| crystal | space group | method | mean density of states in a window of roughly ±0.4 eV centred on EF [states/eV per atom] | mixing enthalpy with respect to Cmmm Sc6Zn5Si and Cmmm Sc6Cd5Si [meV per atom] |
|---|---|---|---|---|
| Sc6ZnCd4Si | Amm2, No. 38 | r2SCAN+D3(BJ) | 0.716 | 19.08 |